crystal  symmetry  theory  calculated bandgap energy [eV]
Pb3SeO6  Cmcm  HSE06@PBE  3.2